Calculated properties

DFT-PBE predicts that tetragonal Cd$_{2}$GaNbO$_{6}$ (space group P4/mmm) has a V/N of 12.3 Å^3/atom. DFT (LDA) predicts that monoclinic Si$_{4}$C$_{3}$Ge (space group Pm) (-2% equibiaxial strain in (001)) has a density of states N(E) averaged over approximately E$_{F}$ ± 0.2 eV of 0.117 states/eV per atom. r2SCAN+rVV10 gives hexagonal tantalum(III) nitride (space group P6$_{3}$/mmc) (-4.5% equibiaxial strain in (0001), other strain components zero) a density of states N(E) averaged over approximately E$_{F}$ ± 0.2 eV of 0.176 states/eV per atom, a Fermi velocity averaged over the Fermi surface of 6.284 10⁵ m/s, an E(ε) − E(0) of 131.7 meV/atom and an average of the two in-plane principal stresses (tension taken as positive) of -48.20 GPa. r2SCAN+rVV10 gives tetragonal PbSrZrSnO$_{6}$ (space group P4/mmm) (under 2.5 GPa) a theoretical minimum direct energy gap of 3.162 eV.